Relaxed structures from a DFT study of these cases:
- an S vacancy with added F near the interface of amorphous HfO2 on monolayer MoS2
- an S vacancy near the interface of amorphous HfO2 on monolayer MoS2

They can include metastable forms and reference structures, such as a clean host or a free molecule. Learned potentials proposed many of the starting structures, and made any amorphous part.

A periodic cell (FH8Hf46Mo16O96S31, charge -4, net moment 1 μB), relaxed in r2SCAN+rVV10:
198
Lattice="12.6898 0 0 0 10.9897 0 0 0 19.6023" pbc="T T T"
S 1.568 1.573 1.446
S 0.055 9.796 1.422
S 3.191 9.757 1.438
S 6.303 9.876 1.411
S 7.852 1.54 1.53
S 11.099 1.553 1.48
S 0.051 4.264 1.507
S 9.538 4.251 1.486
S 1.651 7.001 1.508
S 11.155 6.991 1.461
S 9.513 9.777 1.484
S 4.767 1.597 1.559
S 3.265 4.285 1.602
S 6.345 4.325 1.576
S 4.78 7.083 1.597
S 7.968 7.119 1.559
Mo 3.136 0.603 2.921
Mo 9.526 0.631 3.02
Mo 12.687 0.618 3.007
Mo 0.049 6.107 3.049
Mo 9.596 6.063 3.043
Mo 11.205 8.844 2.979
Mo 1.611 8.863 3.018
Mo 6.242 0.526 3.103
Mo 1.625 3.355 3.082
Mo 7.953 3.428 3.083
Mo 11.114 3.364 3.07
Mo 3.204 6.114 3.132
Mo 6.389 6.17 3.113
Mo 4.811 8.972 3.084
Mo 7.752 9.038 3.075
Mo 4.839 3.4 3.179
S 9.551 9.738 4.506
S 1.639 1.49 4.552
S 7.917 1.536 4.6
S 11.072 1.506 4.62
F 5.188 1.879 4.603
S 0.028 4.282 4.616
S 11.139 7.048 4.552
S 1.61 7.06 4.63
S 8.021 7.13 4.583
S 0.044 9.775 4.552
S 3.186 9.868 4.595
S 3.207 4.263 4.72
S 9.552 4.283 4.655
S 6.425 4.369 4.679
S 4.796 7.102 4.65
S 6.276 9.848 4.828
H 11.554 7.391 6.623
H 8.938 10.084 6.597
H 8.876 3.353 7.106
O 2.406 1.994 7.286
H 6.248 5.439 7.259
O 11.85 10.636 7.322
O 9.079 10.683 7.348
Hf 10.635 1.147 7.413
O 12.167 7.462 7.382
O 11.957 2.546 7.469
O 6.624 6.278 7.558
O 3.566 6.565 7.596
O 1.484 4.7 7.654
O 5.257 3.821 7.78
O 8.822 2.816 7.921
O 4.222 9.709 7.878
O 1.835 9.691 8.019
Hf 3.513 4.671 8.175
Hf 3.017 0.437 8.313
O 5.078 1.034 8.261
Hf 0.968 2.79 8.387
O 10.976 4.92 8.416
Hf 12.592 9.238 8.42
O 7.479 8.912 8.509
Hf 6.509 2.546 8.619
Hf 0.032 5.787 8.568
Hf 3.197 8.117 8.676
Hf 5.911 10.17 8.813
O 1.247 7.421 9.138
O 7.417 0.631 9.229
O 0.971 1.04 9.331
Hf 7.107 6.983 9.261
O 10.333 0.718 9.374
O 9.03 6.368 9.427
O 10.633 8.803 9.43
Hf 9.031 10.019 9.368
O 2.946 3.157 9.563
Hf 9.506 4.338 9.611
O 7.368 4.372 9.571
O 5.2 7.971 9.605
O 0.631 4.199 10.033
O 3.546 5.562 10.083
O 3.093 0.116 10.323
O 12.076 6.491 10.439
O 0.374 9.625 10.392
O 5.872 2.487 10.504
O 11.059 3.159 10.592
O 2.989 8.224 10.836
O 5.724 10.512 10.761
Hf 10.115 7.308 10.942
O 8.363 8.491 10.857
O 8.485 2.609 10.984
O 6.444 6.184 11.12
Hf 1.09 0.446 11.215
Hf 0.797 7.839 11.212
Hf 10.232 1.513 11.272
Hf 2.7 4.012 11.346
Hf 4.532 6.826 11.344
O 8.793 10.885 11.295
Hf 7.023 1.02 11.405
O 10.145 5.29 11.404
Hf 6.726 4.118 11.544
Hf 12.082 4.654 11.656
Hf 3.963 10.087 11.825
O 1.378 5.538 11.976
O 1.682 2.261 12.085
O 11.546 8.197 12.141
O 11.952 0.707 12.181
O 4.732 4.351 12.185
O 5.196 8.529 12.464
O 2.021 10.211 12.521
Hf 8.158 9.252 12.759
O 6.742 2.402 13.018
O 8.086 4.632 13.029
O 9.186 7.351 13
O 4.469 0.505 13.058
O 1.399 7.883 13.085
O 3.651 6.557 13.212
O 7.068 10.86 13.186
O 9.712 1.663 13.269
O 12.222 3.564 13.369
O 9.856 9.793 13.513
O 2.65 4.029 13.626
O 12.091 6.131 13.691
Hf 1.675 6.066 14.029
Hf 11.074 0.335 14.136
Hf 1.228 2.576 14.139
Hf 10.954 7.919 14.082
O 5.922 5.94 14.173
Hf 8.431 2.972 14.288
Hf 4.968 7.766 14.345
Hf 4.511 4.478 14.415
Hf 7.962 6.244 14.395
O 7.118 8.281 14.403
Hf 1.517 9.437 14.416
Hf 5.805 0.839 14.461
O 12.161 9.572 14.539
O 1.616 0.522 14.665
O 3.463 9.063 14.871
O 4.672 2.485 15.059
Hf 11.463 4.755 15.204
O 9.904 6.142 15.151
O 12.342 1.736 15.325
O 0.832 4.539 15.338
O 10.092 3.237 15.441
O 1.242 7.517 15.421
O 7.434 1.744 15.546
O 7.712 4.493 15.498
O 3.291 5.749 15.502
O 5.619 10.229 15.662
O 10.094 0.495 15.804
O 9.846 8.672 15.879
O 2.156 2.583 16.089
O 5.151 7.729 16.357
O 5.19 4.474 16.537
O 11.889 6.506 16.468
O 7.761 6.877 16.468
Hf 1.189 0.699 16.715
Hf 7.002 8.83 16.654
O 1.546 9.657 16.664
Hf 3.824 9.49 16.886
Hf 11.125 2.047 17.042
Hf 4.133 2.468 17.049
Hf 10.069 7.089 17.14
O 8 10.491 17.096
O 3.255 0.514 17.245
O 11.728 4.046 17.161
Hf 1.124 3.964 17.314
Hf 7.115 5.023 17.342
Hf 0.725 7.711 17.298
O 11.983 0.09 17.377
Hf 10.161 10.16 17.395
Hf 7.632 1.487 17.548
Hf 3.711 5.964 17.462
O 5.684 1.583 17.831
O 2.961 7.884 17.782
O 1.524 5.902 17.852
O 11.49 8.46 17.93
O 0.442 2.178 17.983
O 3.146 3.978 18.023
O 7.788 3.381 18.067
O 5.569 9.319 18.137
O 9.661 1.204 18.172
O 9.057 5.633 18.222
O 8.805 8.486 18.241
O 5.568 5.977 18.499
H 9.4 4.974 18.846
H 5.776 9.819 18.953
H 8.654 8.313 19.185
H 5.628 6.451 19.349

A periodic cell (FH8Hf46Mo16O96S31, charge -4, net moment 1 μB), relaxed in r2SCAN+rVV10:
198
Lattice="12.6898 0 0 0 10.9897 0 0 0 19.6023" pbc="T T T"
S 7.581 1.407 1.26
S 6.045 4.195 1.414
S 7.608 6.947 1.441
S 10.787 6.878 1.448
S 1.258 1.374 1.536
S 4.372 1.416 1.476
S 9.208 4.141 1.511
S 12.353 4.109 1.527
S 2.781 4.153 1.467
S 1.23 6.892 1.476
S 4.38 6.935 1.469
S 2.811 9.678 1.495
S 9.238 9.749 1.528
S 12.38 9.659 1.498
S 5.981 9.772 1.531
S 10.765 1.378 1.604
Mo 4.456 3.282 2.911
Mo 6.079 0.746 2.988
Mo 7.576 3.123 2.999
Mo 2.828 5.981 3.025
Mo 6.01 6.033 2.989
Mo 9.181 6.028 3.024
Mo 12.349 5.97 3.05
Mo 1.251 8.704 3.048
Mo 4.374 8.743 3.039
Mo 10.832 8.68 3.028
Mo 7.595 8.765 2.996
Mo 12.409 0.445 3.11
Mo 2.81 0.456 3.1
Mo 8.958 0.653 3.062
Mo 1.261 3.207 3.095
Mo 10.77 3.243 3.107
F 4.264 1.024 4.488
S 6.011 4.151 4.534
S 9.184 9.689 4.509
S 5.996 9.777 4.517
S 2.936 4.106 4.579
S 9.119 4.174 4.592
S 12.364 4.162 4.638
S 1.265 6.862 4.604
S 4.433 6.901 4.569
S 7.575 6.95 4.553
S 10.754 6.886 4.608
S 2.821 9.605 4.622
S 12.376 9.587 4.606
S 1.266 1.39 4.665
S 10.706 1.365 4.657
S 7.462 1.509 4.795
H 8.993 10.129 6.589
H 11.496 7.442 6.706
H 8.951 3.377 7.096
O 2.531 2.077 7.283
H 6.314 5.459 7.301
O 11.967 10.713 7.325
Hf 10.717 1.198 7.414
O 12.046 2.595 7.436
O 12.209 7.523 7.364
O 9.206 10.696 7.353
O 1.597 4.759 7.635
O 6.697 6.305 7.576
O 3.663 6.605 7.661
O 5.345 3.862 7.815
O 4.324 9.782 7.842
O 8.928 2.853 7.921
O 1.927 9.77 8.003
Hf 3.607 4.706 8.246
Hf 3.122 0.516 8.309
O 5.182 1.084 8.282
Hf 1.05 2.853 8.363
O 11.041 4.996 8.364
Hf 12.678 9.292 8.402
Hf 0.119 5.832 8.548
O 7.574 8.954 8.499
Hf 6.62 2.581 8.624
Hf 3.275 8.211 8.647
Hf 6.002 10.204 8.835
O 1.326 7.492 9.096
O 7.517 0.657 9.234
O 1.081 1.108 9.316
Hf 7.216 7.021 9.264
O 10.424 0.754 9.38
O 9.133 6.428 9.423
O 10.74 8.85 9.432
Hf 9.127 10.059 9.369
O 3.008 3.209 9.612
O 7.487 4.418 9.575
Hf 9.62 4.391 9.588
O 5.314 8.07 9.59
O 0.624 4.263 9.933
O 3.716 5.562 10.155
O 3.204 0.18 10.326
O 12.197 6.544 10.439
O 0.476 9.695 10.375
O 5.989 2.526 10.514
O 11.139 3.198 10.58
O 3.081 8.296 10.782
O 5.824 10.558 10.78
Hf 10.23 7.353 10.941
O 8.464 8.528 10.86
O 8.577 2.643 10.992
O 6.524 6.22 11.118
Hf 1.201 0.515 11.197
Hf 0.895 7.918 11.186
Hf 10.326 1.554 11.272
Hf 4.642 6.963 11.303
O 8.893 10.922 11.305
Hf 7.128 1.055 11.424
Hf 2.941 4.029 11.438
O 10.266 5.338 11.383
Hf 6.869 4.149 11.559
Hf 12.207 4.683 11.627
Hf 4.07 10.187 11.86
O 1.515 5.483 11.97
O 1.814 2.307 12.1
O 11.664 8.254 12.134
O 12.066 0.764 12.167
O 4.897 4.248 12.27
O 5.268 8.603 12.49
O 2.116 10.259 12.507
Hf 8.28 9.291 12.766
O 6.892 2.421 13.047
O 8.224 4.661 13.04
O 9.311 7.391 12.998
O 1.54 7.909 13.048
O 4.598 0.601 13.068
O 3.778 6.557 13.138
O 7.175 10.881 13.202
O 9.831 1.702 13.274
O 12.342 3.604 13.364
O 9.982 9.835 13.509
O 2.793 4.055 13.679
O 12.224 6.177 13.675
Hf 1.809 6.098 14.006
Hf 11.205 0.376 14.117
Hf 1.346 2.616 14.142
Hf 11.082 7.955 14.079
O 6.055 5.959 14.166
Hf 8.553 2.993 14.325
Hf 5.06 7.755 14.344
Hf 4.662 4.49 14.442
Hf 8.09 6.284 14.394
O 7.218 8.31 14.395
Hf 1.639 9.471 14.401
Hf 5.953 0.886 14.492
O 12.287 9.61 14.527
O 1.738 0.56 14.66
O 3.59 9.108 14.854
O 4.805 2.511 15.099
O 10.032 6.177 15.146
Hf 11.595 4.798 15.188
O 12.468 1.778 15.325
O 0.966 4.592 15.334
O 10.226 3.279 15.446
O 1.368 7.557 15.394
O 7.84 4.537 15.503
O 3.468 5.866 15.467
O 7.552 1.784 15.601
O 5.736 10.292 15.699
O 10.226 0.54 15.784
O 9.979 8.703 15.862
O 2.273 2.622 16.095
O 5.272 7.781 16.348
O 12.016 6.555 16.449
O 5.323 4.525 16.544
O 7.897 6.925 16.47
O 1.669 9.698 16.643
Hf 1.308 0.741 16.71
Hf 7.118 8.874 16.658
Hf 3.949 9.546 16.873
Hf 11.247 2.096 17.035
Hf 4.247 2.505 17.073
Hf 10.202 7.129 17.142
O 8.127 10.535 17.079
O 11.858 4.095 17.152
O 3.368 0.553 17.253
Hf 1.251 4.012 17.309
Hf 7.254 5.062 17.342
Hf 0.854 7.757 17.276
O 12.11 0.134 17.368
Hf 10.288 10.205 17.352
Hf 3.85 6.032 17.454
Hf 7.733 1.506 17.648
O 1.661 5.954 17.828
O 3.085 7.944 17.777
O 5.78 1.647 17.892
O 11.624 8.5 17.919
O 0.565 2.226 17.985
O 3.28 4.047 18.002
O 7.929 3.414 18.058
O 5.693 9.362 18.145
O 9.795 1.234 18.166
O 9.192 5.662 18.215
O 8.953 8.537 18.233
O 5.722 6.065 18.467
H 9.523 5.006 18.847
H 5.836 9.733 19.042
H 8.867 8.534 19.201
H 5.845 6.519 19.313

A periodic cell (FH8Hf46Mo16O96S31, charge -3), relaxed in r2SCAN+rVV10:
198
Lattice="12.6898 0 0 0 10.9897 0 0 0 19.6023" pbc="T T T"
S 3.108 9.713 1.424
S 1.516 1.502 1.466
S 4.702 1.54 1.544
S 7.771 1.498 1.532
S 11.041 1.527 1.499
S 9.471 4.236 1.505
S 12.67 4.224 1.521
S 1.557 6.957 1.512
S 7.851 7.006 1.507
S 11.055 6.966 1.466
S 12.666 9.749 1.453
S 6.336 9.772 1.456
S 9.46 9.776 1.479
S 3.176 4.217 1.581
S 6.253 4.263 1.563
S 4.674 7.044 1.596
Mo 3.104 0.542 2.945
Mo 9.448 0.607 3.025
Mo 12.624 0.577 3.029
Mo 9.457 6.078 3.044
Mo 1.544 8.812 3.021
Mo 11.076 8.827 2.995
Mo 6.16 0.454 3.081
Mo 1.565 3.299 3.094
Mo 11.052 3.337 3.077
Mo 7.873 3.391 3.077
Mo 3.106 6.03 3.119
Mo 6.293 6.109 3.099
Mo 12.644 6.068 3.055
Mo 7.853 8.843 3.054
Mo 4.749 8.947 3.064
Mo 4.748 3.346 3.17
S 9.484 9.74 4.534
S 1.589 1.431 4.569
S 7.804 1.489 4.57
S 11.01 1.484 4.623
F 5.094 1.85 4.605
S 12.649 4.245 4.622
S 9.472 4.267 4.636
S 1.527 7.012 4.624
S 7.895 7.032 4.619
S 11.04 7.011 4.565
S 4.696 7.067 4.62
S 12.66 9.724 4.552
S 3.123 9.803 4.615
S 3.134 4.205 4.72
S 6.329 4.312 4.667
S 6.291 9.745 4.758
H 8.884 10.116 6.634
H 11.459 7.42 6.704
H 8.911 3.376 7.121
O 2.441 2.035 7.285
H 6.242 5.423 7.339
O 11.857 10.649 7.301
O 11.979 2.565 7.431
O 12.156 7.489 7.378
O 9.09 10.724 7.357
Hf 10.654 1.167 7.457
O 1.509 4.728 7.64
O 6.644 6.278 7.559
O 3.586 6.578 7.625
O 5.273 3.842 7.797
O 8.854 2.815 7.916
O 4.243 9.746 7.852
O 1.849 9.73 8.002
Hf 3.526 4.683 8.216
Hf 3.039 0.474 8.312
O 5.103 1.053 8.268
Hf 0.979 2.82 8.377
O 10.97 4.953 8.384
Hf 12.606 9.262 8.412
O 7.502 8.931 8.498
Hf 6.529 2.558 8.631
Hf 0.043 5.799 8.568
Hf 3.203 8.163 8.651
Hf 5.924 10.178 8.829
O 1.253 7.456 9.111
O 7.436 0.64 9.242
O 0.981 1.067 9.317
Hf 7.133 7 9.261
O 10.368 0.72 9.395
O 9.049 6.393 9.43
O 10.651 8.821 9.429
Hf 9.045 10.033 9.383
O 2.939 3.175 9.59
O 7.4 4.383 9.57
Hf 9.534 4.361 9.609
O 5.229 8.025 9.589
O 0.58 4.23 9.969
O 3.602 5.553 10.123
O 3.111 0.149 10.324
O 12.108 6.515 10.445
O 0.388 9.658 10.382
O 5.893 2.501 10.511
O 11.066 3.17 10.589
O 3.004 8.262 10.798
O 5.736 10.531 10.772
Hf 10.142 7.325 10.944
O 8.38 8.507 10.859
O 8.499 2.62 10.997
O 6.444 6.194 11.11
Hf 1.109 0.48 11.204
Hf 0.815 7.881 11.195
Hf 10.249 1.53 11.29
Hf 4.552 6.903 11.315
O 8.815 10.899 11.305
Hf 7.043 1.032 11.416
Hf 2.809 4.009 11.404
O 10.178 5.308 11.395
Hf 6.764 4.128 11.55
Hf 12.118 4.66 11.645
Hf 3.978 10.135 11.842
O 1.42 5.486 11.974
O 1.712 2.281 12.092
O 11.572 8.224 12.14
O 11.978 0.728 12.188
O 4.784 4.272 12.236
O 5.193 8.563 12.481
O 2.027 10.225 12.509
Hf 8.188 9.266 12.764
O 6.783 2.408 13.031
O 8.123 4.646 13.03
O 9.214 7.364 12.998
O 4.488 0.556 13.059
O 1.44 7.882 13.061
O 3.682 6.544 13.162
O 7.084 10.863 13.189
O 9.74 1.673 13.282
O 12.246 3.571 13.371
O 9.885 9.806 13.517
O 2.693 4.026 13.662
O 12.125 6.141 13.675
Hf 1.712 6.069 14.013
Hf 11.108 0.342 14.137
Hf 1.254 2.583 14.142
Hf 10.987 7.925 14.077
O 5.954 5.938 14.172
Hf 8.463 2.986 14.291
Hf 4.973 7.744 14.342
Hf 4.558 4.465 14.43
Hf 7.99 6.257 14.394
O 7.131 8.289 14.399
Hf 1.542 9.442 14.403
Hf 5.837 0.855 14.465
O 12.189 9.576 14.544
O 1.642 0.528 14.665
O 3.491 9.074 14.858
O 4.707 2.485 15.092
O 9.932 6.148 15.144
Hf 11.497 4.764 15.19
O 12.371 1.744 15.332
O 0.867 4.552 15.335
O 10.122 3.249 15.448
O 1.278 7.524 15.402
O 7.74 4.505 15.502
O 3.356 5.804 15.478
O 7.462 1.76 15.552
O 5.643 10.258 15.672
O 10.119 0.51 15.803
O 9.863 8.683 15.875
O 2.184 2.585 16.098
O 11.918 6.527 16.441
O 5.181 7.756 16.358
O 5.22 4.486 16.55
O 7.789 6.891 16.468
Hf 7.025 8.847 16.633
Hf 1.213 0.706 16.716
O 1.574 9.664 16.653
Hf 3.846 9.502 16.871
Hf 11.153 2.063 17.04
Hf 4.16 2.463 17.07
Hf 10.1 7.097 17.128
O 8.019 10.503 17.116
O 11.757 4.065 17.158
O 3.279 0.519 17.263
Hf 1.152 3.973 17.308
Hf 7.141 5.038 17.34
Hf 0.755 7.722 17.277
O 12.008 0.1 17.382
Hf 10.188 10.17 17.377
Hf 7.665 1.508 17.546
Hf 3.74 5.978 17.453
O 1.554 5.913 17.841
O 2.99 7.896 17.78
O 5.718 1.586 17.863
O 11.522 8.465 17.926
O 0.465 2.191 17.988
O 3.175 3.993 18.02
O 7.81 3.401 18.089
O 5.592 9.336 18.141
O 9.689 1.22 18.179
O 9.088 5.647 18.222
O 8.846 8.495 18.238
O 5.595 6.001 18.5
H 9.444 4.955 18.8
H 5.812 9.966 18.845
H 8.698 8.332 19.18
H 5.659 6.511 19.325

A periodic cell (FH8Hf46Mo16O96S31, charge -2, net moment 1 μB), relaxed in r2SCAN+rVV10:
198
Lattice="12.6898 0 0 0 10.9897 0 0 0 19.6023" pbc="T T T"
S 7.793 1.369 1.411
S 10.959 1.377 1.529
S 6.139 4.115 1.512
S 9.37 4.105 1.5
S 12.549 4.104 1.527
S 7.733 6.832 1.498
S 10.949 6.841 1.49
S 1.435 6.861 1.542
S 6.156 9.561 1.487
S 9.358 9.616 1.502
S 12.551 9.61 1.512
S 1.415 1.341 1.572
S 4.542 1.363 1.551
S 3.008 4.07 1.603
S 4.551 6.867 1.583
S 2.996 9.647 1.558
Mo 6.229 0.45 2.917
Mo 9.33 0.468 3.031
Mo 7.76 3.183 3.022
Mo 9.34 5.94 3.044
Mo 7.745 8.672 3.032
Mo 10.95 8.679 3.033
Mo 12.496 0.427 3.102
Mo 1.379 3.166 3.135
Mo 4.667 3.164 3.108
Mo 10.942 3.219 3.083
Mo 2.994 5.934 3.121
Mo 6.17 5.923 3.092
Mo 12.527 5.939 3.078
Mo 1.427 8.691 3.101
Mo 4.585 8.713 3.104
Mo 2.954 0.458 3.154
S 9.335 9.59 4.546
S 7.674 1.37 4.58
S 10.862 1.37 4.637
F 4.101 1.503 4.572
S 9.321 4.114 4.604
S 7.76 6.866 4.613
S 10.909 6.858 4.59
S 12.508 9.569 4.62
S 6.173 9.703 4.593
S 1.338 1.333 4.675
S 3.045 4.078 4.659
S 6.227 4.068 4.666
S 12.501 4.135 4.661
S 1.411 6.853 4.662
S 4.6 6.861 4.651
S 3.014 9.607 4.689
H 8.97 10.122 6.635
H 11.368 7.461 6.802
H 8.939 3.409 7.119
O 2.465 2.086 7.269
O 11.883 10.696 7.289
O 9.123 10.762 7.344
O 12.011 2.597 7.384
H 6.259 5.457 7.368
O 12.149 7.537 7.369
Hf 10.675 1.209 7.479
O 1.543 4.776 7.624
O 6.66 6.32 7.558
O 3.606 6.626 7.641
O 5.294 3.889 7.804
O 4.277 9.803 7.832
O 8.884 2.845 7.912
O 1.877 9.793 7.981
Hf 3.551 4.728 8.247
Hf 3.071 0.535 8.307
O 5.139 1.103 8.259
Hf 0.996 2.869 8.36
O 10.99 5.003 8.356
Hf 12.632 9.31 8.404
O 7.529 8.976 8.486
Hf 6.562 2.606 8.636
Hf 0.069 5.844 8.56
Hf 3.226 8.229 8.638
Hf 5.952 10.223 8.833
O 1.272 7.518 9.083
O 7.469 0.682 9.237
O 1.007 1.12 9.307
Hf 7.166 7.043 9.259
O 10.404 0.751 9.404
O 9.082 6.443 9.422
O 10.681 8.864 9.419
Hf 9.072 10.071 9.383
O 2.951 3.218 9.598
O 7.438 4.431 9.563
Hf 9.572 4.41 9.6
O 5.263 8.088 9.58
O 0.571 4.279 9.926
O 3.661 5.576 10.147
O 3.142 0.197 10.317
O 12.153 6.561 10.444
O 0.416 9.715 10.368
O 5.926 2.549 10.511
O 11.094 3.209 10.579
O 3.03 8.311 10.775
O 5.764 10.582 10.772
Hf 10.181 7.368 10.936
O 8.412 8.55 10.851
O 8.531 2.664 10.993
O 6.471 6.239 11.106
Hf 1.142 0.534 11.193
Hf 0.847 7.942 11.181
Hf 10.282 1.575 11.292
Hf 4.586 6.975 11.301
O 8.848 10.941 11.303
Hf 7.078 1.076 11.413
Hf 2.894 4.031 11.434
O 10.22 5.352 11.381
Hf 6.812 4.173 11.55
Hf 12.164 4.696 11.634
Hf 4.01 10.197 11.847
O 1.473 5.479 11.97
O 1.759 2.321 12.095
O 11.611 8.275 12.13
O 12.016 0.775 12.183
O 4.846 4.277 12.268
O 5.216 8.618 12.483
O 2.053 10.264 12.495
Hf 8.232 9.313 12.758
O 4.519 0.629 13.049
O 6.834 2.448 13.031
O 8.171 4.691 13.027
O 9.257 7.409 12.989
O 1.483 7.912 13.042
O 3.73 6.575 13.145
O 7.115 10.9 13.178
O 9.782 1.715 13.281
O 12.288 3.606 13.368
O 9.929 9.852 13.512
O 2.752 4.056 13.679
O 12.172 6.179 13.661
Hf 1.762 6.101 13.999
Hf 11.155 0.383 14.127
Hf 1.301 2.621 14.14
Hf 11.033 7.964 14.064
O 6.002 5.979 14.181
Hf 8.512 3.031 14.284
Hf 5.013 7.778 14.335
Hf 4.614 4.499 14.443
Hf 8.037 6.303 14.389
O 7.172 8.335 14.392
Hf 1.581 9.478 14.388
Hf 5.88 0.905 14.451
O 12.232 9.615 14.539
O 1.69 0.565 14.662
O 3.532 9.113 14.838
O 4.761 2.524 15.117
O 9.98 6.19 15.134
Hf 11.547 4.803 15.179
O 12.422 1.782 15.334
O 0.917 4.59 15.329
O 1.327 7.56 15.387
O 7.504 1.809 15.545
O 10.169 3.291 15.451
O 7.79 4.548 15.499
O 3.414 5.858 15.475
O 5.686 10.308 15.648
O 10.163 0.555 15.796
O 9.912 8.727 15.863
O 2.237 2.62 16.102
O 11.966 6.566 16.429
O 5.226 7.815 16.36
O 7.837 6.943 16.462
O 5.272 4.531 16.569
Hf 7.064 8.903 16.607
O 1.618 9.701 16.642
Hf 1.26 0.744 16.711
Hf 3.879 9.539 16.847
Hf 11.204 2.107 17.034
Hf 4.212 2.491 17.088
Hf 10.148 7.137 17.114
O 8.059 10.551 17.124
O 11.811 4.104 17.155
O 3.325 0.555 17.27
Hf 1.204 4.009 17.302
Hf 7.192 5.087 17.33
Hf 0.801 7.757 17.259
O 12.054 0.141 17.383
Hf 10.236 10.21 17.352
Hf 7.721 1.563 17.529
Hf 3.789 6.019 17.452
O 1.605 5.952 17.838
O 3.038 7.94 17.785
O 5.773 1.604 17.897
O 11.571 8.499 17.922
O 0.52 2.23 17.998
O 3.23 4.032 18.026
O 7.837 3.45 18.108
O 5.625 9.456 18.121
O 9.735 1.274 18.174
O 9.15 5.677 18.211
O 8.901 8.534 18.224
O 5.659 6.079 18.488
H 5.811 10.265 18.619
H 9.509 4.948 18.733
H 5.787 6.676 19.237
H 8.785 8.437 19.178
